compound & symmetry & system & method & remark & surface formation energy [J/m^2] \\
\hline
YAl$_{2}$N$_{3}$(10$\bar{1}$0) & P$\bar{3}$m1, trigonal & 5.4 Å film & BLYP & doubtful: it includes the strain energy of another functional's geometry & 2.23 \\